Calculated properties

r2SCAN+rVV10//rev-vdW-DF2 gives CH2CH2I adsorbed on Ir(111) precovered with 1.9 (Cp) per nm² (1.61 nm² cell) (remark: the same calculation in rev-vdW-DF2 missed its lab check on clean surfaces; the layer has a lower arrangement that the search missed; the clean surface's cell may differ in width) an adsorption energy penalty vs. the clean surface (positive = weaker binding) of 0.25 eV.
r2SCAN+rVV10 predicts that a β-Ga2O3 film (C2/m phase, (100) orientation, free-standing, 6 cation layers) (indexed on a 12.2 × 3.0 × 5.8 Å cell, 2×1 cell, bare, doped with 2 Zn for Ga and 1 O vacancy per 35 Å² cell, dopants in the outermost cation layer) (remark: not checked against measurements; the k-mesh can miss a band edge) has an IP (surface near the dopants) of 6.89 eV, an ionization energy I of the face farther from the dopants of 7.14 eV, an EEA at the dopant-side face of 4.21 eV, an electron affinity (EA) at the face farther from the dopants of 4.46 eV and a calculated Eg (counting any surface states) of 2.68 eV.
LAK on r2SCAN geometries predicts that an In atom (bonded to 6 O; 3.78 Å from the defect) at an O vacancy holding one H (charge -1; as H on metal; the missing O was bonded to 2 In and 1 Ga; nearest metals Ga at 2.0 Å, In at 2.4 Å, In at 2.4 Å, Zn at 3.1 Å and Ga at 3.1 Å) in amorphous 2:1:3 indium-gallium-zinc oxide (remark: such values missed their lab check, which had only other elements; a learned potential made the glass; it may ionize in a larger cell; metals trap two of the electrons, and in HSE06 such forms are almost never as stable as charge +1; includes a lasting rearrangement of the glass) has a QCC C_Q for In-115 of 171 MHz.
rev-vdW-DF2 predicts that (Fe_MoV_Te) pair in suspended monolayer 2H-MoTe2 (remark: not checked against measurements) has a formation energy when neutral (from bcc Fe, bcc Mo and solid Te) of 3.44 eV.
PBEsol predicts that In diffusion along the coincidence interface of Ru(0001) with Ti-terminated TiN(111) (matched at 16:13 surface cells, rotated by 13.9°, TiN strained by 0.3% and 0.3%) (remark: the same calculation in r2SCAN missed its lab check; an idealized interface) has an Em of the substitutional In–Ru vacancy pair along [2-1-10] of 2.56 eV and an Em of the substitutional In–Ru vacancy pair along [01-10] of 2.56 eV.
r2SCAN gives nitrogen interstitial migration in hexagonal osmium [P63/mmc] (at the highest saddle for diffusion along [001], N next to 3 Os) a d_min(N-Os) of 1.84 Å, a N offset from the nearest ideal Os position of 1.58 Å and a jump length of N of 2.13 Å.
r2SCAN gives a Zn atom (bonded to 5 O; to 6 O without the defect; 2.96 Å from the defect) at an O vacancy with one H 3.3 Å away (charge -1; as H on metal; the missing O was bonded to 2 In and 2 Zn; the metals nearest to the vacant site are In at 1.6 Å, Zn at 1.8 Å, Zn at 2.0 Å, Zn at 2.3 Å and Zn at 3.6 Å) in amorphous 5:1:6 indium-gallium-zinc oxide (remark: such values missed their lab check; a learned potential made the glass; it may ionize in a larger cell; metals trap two of the electrons, and in HSE06 such forms are almost never as stable as charge +1) a C_Q(⁶⁷Zn) of 23.8 MHz and an EFG tensor asymmetry of 0.43.
rev-vdW-DF2 gives SiH3N(CH3)2 on CoSi2(111), Si termination, precovered with 4.0 (Cp) per nm² (1.49 nm² cell) (remark: an adsorbed state may be short-lived; the layer has a lower arrangement that the search missed) a net adsorbate charge (Bader partitioning of the electron density) of 0.01 e, a ΔWF on adsorption of -0.09 eV and a highest harmonic vibrational frequency of the adsorbate of 3007 cm-1.
HSE06 on r2SCAN geometries gives an O atom (bonded to 3 Ga; 3.12 Å from the defect) at an O vacancy holding one H (charge -1; as H on metal; the missing O was bonded to 2 Ga and 1 Zn; nearest metals Ga at 1.4 Å, Ga at 1.8 Å, Zn at 2.8 Å, Ga at 3.2 Å and Ga at 3.3 Å) in amorphous Ga-Zn-O with Ga:Zn = 5:1 (remark: such values missed their lab check; a learned potential made the glass; metals trap two of the electrons) a C_Q (e²qQ/h) of ¹⁷O of 6.56 MHz.
rev-vdW-DF2 gives the reaction Rh(EtCp)(cod)* → Rh(cyclo[C(CHCH3)CHCHCHCH])(cod)* + H* on Rh(211) precovered with 1.1 (EtCp) per nm² (1.78 nm² cell, cod: 1,5-cyclooctadiene) (remark: this method missed its lab check on clean surfaces' barriers; an adsorbate's ring lies on the surface, and has nearly left its metal) an activation energy (Ea) relative to the adsorbed reactant state of 0.67 eV.
binary-encounter-Bethe (BEB) theory on G0W0 levels//ωB97X-D3(BJ) gives gaseous MoCl4(NCMe) (name: (acetonitrile)tetrachloromolybdenum) (remark: not checked against measurements) a Maxwellian electron-impact ionization rate coefficient at Te = 2 eV of 7.5e-16 m³/s, a Maxwellian electron-impact ionization rate coefficient at Te = 3 eV of 6e-15 m³/s, a Maxwellian electron-impact ionization rate coefficient at Te = 5 eV of 3.8e-14 m³/s and a Maxwellian electron-impact ionization rate coefficient at Te = 10 eV of 1.9e-13 m³/s.
ωB97M-V/SMD//B3LYP-D4 predicts that the aqueous-phase hydrolysis of the Ti-O linkage by H3O⁺ in the Ti(OH)3-OTi(OH)3 cluster representing TiO2 (4 further explicit waters, etchant at 1 mol/L, hydrolysis) (remark: this method missed its lab check; includes the metal's uptake of water; the metal may hold too few waters; forms with a further bridge, which can be much lower, were left out) has an Eel(reactant complex) − Eel(separated reactants) of -115.6 kJ mol⁻¹, an Eel(TS) − ΣE_el(isolated reactants) for Ti–O cleavage of -66.5 kJ mol⁻¹ and an electronic energy of the product complex relative to the isolated reactants of -78.6 kJ mol⁻¹.
ωB97M-V//ωB97X-D3(BJ) predicts that gaseous Ru(vtms)(CO)3 (name: tricarbonyl(vinyltrimethylsilane)ruthenium) has a carbon 2p content of the orbital vacated by vertical electron removal of 42 %, a ruthenium 4d content of the orbital vacated by vertical electron removal of 38 %, a carbon 2s content of the orbital vacated by vertical electron removal of 8 %, an oxygen 2p content of the orbital vacated by vertical electron removal of 5 %, a weight of the vertical-ionisation hole orbital outside the span of the occupied free-atom shells of 4 % and an RMS radius of the orbital vacated by vertical ionization of 2.0 Å.
PBEsol on HSE06 geometries predicts that an yttrium–aluminum defect pair (Y_{Zr}–Al_{Si}) in zircon (ZrSiO4) (charge -1, spin 1/2, about Cs symmetry, nucleus: Si with 4 O at 1.61 to 1.63 Å, 4.02 Å from the atom with the most spin) has a Voronoi spin population of the atom of 0.000 electrons.
PBEsol predicts that polar orthorhombic ZrO2 (space group Pca2₁) ((011) film at -3% biaxial strain, uniform polarization reversal with the polar and spacer layers swapping roles) (remark: the same calculation in r2SCAN+rVV10 missed its lab check; real films switch at far lower fields) has an Ec (intrinsic, max. path slope, forward) of 8.1 MV/cm and an intrinsic Ec from the steepest slope of the path (backward) of 8.1 MV/cm.
r2SCAN gives a hydrogen–tin defect pair (H_{i}–Sn_{In}) in CuAu-I ordered GaInAs2 [P-4m2] (In and Ga in alternate (001) planes (the real alloy is mostly random), charge 0) (remark: such values missed their lab check, which had only other elements; one k-point can split like atoms by about 0.3 eV) an In 3d XPS binding energy shift from the pristine host (initial-state approximation, one atom 3.0 Å away from the defect center) of -0.04 eV, a Ga 2p ΔBE (initial state, defective minus perfect crystal, 2-atom average at 3.1 Å from the defect center) of 0.01 eV, a Ga 2p ΔBE (initial state, defective minus perfect crystal, 2-atom average at 4.4 Å from the defect center) of -0.01 eV and an In 3d ΔBE (initial state, defective minus perfect crystal, 2-atom average at 4.4 Å from the defect center) of 0.04 eV.
RPBE on r2SCAN geometries gives the recoil ejection of O from the surface of ruthenium (0001) (clean starting surface, added oxygen coverage 15.9 nm⁻²) (kick along the outward normal to the O atom, which has 3 O-Ru bonds to the surface and is outermost, 0.76 nm² cell at 0 K) (remark: the same calculation in r2SCAN missed its lab check on differences between elements' cohesive energies) a rigid dissociation energy for loss of neutral O (no atoms relaxed) of 4.10 eV.
r2SCAN+rVV10 predicts that the reaction SiH2(g) + CH3* → CH2(SiH3)* (insertion in a surface bond) at a surface Si atom on otherwise H-covered 3C-SiC(001)-2×1 (a neighbouring Si bears H, 1.52 nm² cell) has a transition-state interatomic distance of the Si–C bond made in the reaction of 2.31 Å, a transition-state interatomic distance of the Si–H bond made in the reaction of 1.51 Å, a d(C–H) at the TS (bond cleaved) of 1.54 Å and a lower bound on the imaginary mode frequency at the first-order saddle point of 1129 cm-1.
HSE06 on r2SCAN geometries gives 3C-SiC (space group F-43m) doped with 1.5×10²¹ cm⁻³ Mg occupying 3.12% of the C sites (periodic array of neutral dopants, at the undoped r2SCAN lattice, site symmetry 3m, no spin-orbit coupling) (remark: not checked against measurements; another form is close in energy, and other methods may prefer it; one dopant per cell can't show mixed charge states) a free carriers per dopant in the host bands of 0.00.
r2SCAN+rVV10 predicts that the reaction Zr-O + NH3 → Zr-NH2 + H-O of one molecule with one Zr-O bond in amorphous Zr2Al2O7 (at one 2.17 Å bond picked as typical, with the attacked Zr bonded to 8 O, and the leaving O to 1 Al and 2 Zr at angles of 97° and 112° to the bond, with the molecule beside it, before it reacts) (remark: a learned potential made the glass; other bonds change too) has a Bader charge on the attacked Zr atom of 2.66 e, a Bader charge of the leaving oxygen of -1.44 e, a net atomic charge of the molecule's N from Bader analysis of -1.46 e and a Bader charge on the transferred H atom of 0.46 e.
r2SCAN predicts that polar orthorhombic (Pca21) Hf0.5Zr0.5O2 with Sc on 3.12% of the cation sites and H on 1.56% of the anion sites (stress-free, one quasi-random Zr16Hf15ScO63H cell, lowest unconstrained path found for polarization reversal in 32 formula units) (remark: not checked against measurements) has an energy barrier to polarisation reversal, ΔEb of 58.3 meV per formula unit.
r2SCAN predicts that polar orthorhombic ZrO2 (space group Pca2_1) with 12.5% of the cations replaced by La and 6.25% by Mo (stress-free, one quasi-random Zr26La4Mo2O64 cell, uniform polarization reversal through the tetragonal structure) (remark: not checked against measurements; the tetragonal structure is distorted) has an energy of the switched state relative to the initial state, with the dopant sites unchanged of -16.3 meV per formula unit and a spontaneous polarisation along c, taken as half the switched charge of 33.7 μC/cm2.
r2SCAN+rVV10 predicts that polar orthorhombic ZrO2 (space group Pca2_1) with 3.12% of the cations replaced by Ge and 3.12% by Sn (stress-free, one quasi-random Zr30GeSnO64 cell) has a Ge effective coordination number of 5.5, an average bond distance of Ge to its bonded neighbors of 1.921 Å, a Zr effective coordination number of 6.6, an average bond distance of Zr to its bonded neighbors of 2.140 Å, a Sn effective coordination number of 6.2 and an average bond distance of Sn to its bonded neighbors of 2.099 Å.
HSE06 gives N-on-O substitutional defect near the amorphous HfO2/amorphous In3GaZn2O8 heterointerface (0.5 Å into the amorphous HfO2 from interface 1, at a site bonded to 2 Hf + 1 In + 1 Zn) (remark: one site in one model; a metastable level; includes a wider rearrangement of the stack; not converged with the cell's size; this method missed its lab check) an energy from the +3/+2 transition level up to the amorphous In3GaZn2O8 CBM of 1.43 eV, an Et − Ev (+3/+2), a-HfO2 of 1.26 eV, an energy from the +3/+2 transition level up to the amorphous HfO2 CBM of 4.30 eV, an Et − Ev (+2/+1), a-In3GaZn2O8 of 1.33 eV, an energy from the +2/+1 transition level up to the amorphous In3GaZn2O8 CBM of 0.93 eV and an Et − Ev (+2/+1), a-HfO2 of 1.75 eV.